| formula | symmetry | case | method | remark | result |
|---|---|---|---|---|---|
| C4H4Cl2HgN2O | P2_1/c, #14 | at a pressure of 4.5 GPa | LDA | - | calculated band gap 2.54 eV |
| Ba2HfOS3 | Immm, #71 | - | r2SCAN | - | mean electron effective mass 0.61 m_e |
| W2Ru5Co | Amm2 | - | HSE06 | - | bulk modulus 345 GPa |
| MgIr2O6 | Cmmm, #65 | - | MS1 | - | density of states within about 0.4 eV of the Fermi level 0.457 states/eV per atom |
| VMo8 | I4/mmm | +2.4% biaxial strain in the (001) plane | LDA | - | volume 15.2 Å³/atom |
| Mn2CrGa3 | P4/mmm, #123 | - | PET-OMat-S (machine-learned potential) | not the ground state | shear modulus (Hill average) 58.05 GPa; Young's modulus (Hill average) 144.3 GPa; elastic constant C11 182.8 GPa; elastic constant C12 9.69 GPa; elastic constant C13 80.24 GPa; elastic constant C33 139.8 GPa |
| Fe5Sn | P-3m1, #164 | -3% (0001) biaxial strain | PBEsol | - | net magnetic moment 1.81 μB/atom |
| Pd3S | Cmcm, #63 | +2% (010) biaxial strain, out-of-plane dimension fixed | MACE-MPA-0 (machine-learned potential) | - | energy relative to the unstrained cell 8.115 meV/atom; mean in-plane stress, positive in tension 3.775 GPa |